{"formula": "CsCl-type PdAl", "xc": "DFT (r2SCAN)", "DOS near EF (about ±0.2 eV) [states/eV per atom]": 0.300, "mean carrier speed at the Fermi energy [10⁵ m/s]": 10.41, "Voigt–Reuss–Hill shear modulus [GPa]": 59.96, "Hill-averaged Young's modulus [GPa]": 161.2, "elastic constant C11 [GPa]": 214.9, "elastic constant C12 [GPa]": 152.2}
{"formula": "TaMoCSi", "sg": "R3m", "xc": "DFT (PBEsol)", "DOS near EF (about ±0.2 eV) [states/eV per atom]": 0.784, "mean carrier speed at the Fermi energy [10⁵ m/s]": 3.873}